According to DFT (r2SCAN), a free-standing (100) slab, 1.8 nm thick, of hafnium nitride (HfN) (space group Fm-3m) (thickness of 8 atomic planes) has an optimized spacing between layers 1 and 2, counted from the top surface of 2.237 Å, an optimized spacing between layers 2 and 3, counted from the top surface of 2.258 Å and an optimized spacing between layers 3 and 4, counted from the top surface of 2.249 Å.
At the DFT (r2SCAN) level, a free-standing 1.22 nm thick (100) film of PtAl (space group P213) (10 atomic layers, both faces Al/Pt-terminated and cut 0.92 Å above the next Al/Pt layer, with 4.2 N atoms/nm² adsorbed in an ordered layer on the top face) (remark: the adsorbed layer is unstable against desorbing as molecules) shows an optimized spacing between layers 1 and 2, counted from the top surface of 0.809 Å, an optimized spacing between layers 2 and 3, counted from the top surface of 1.598 Å and an optimized spacing between layers 3 and 4, counted from the top surface of 0.868 Å.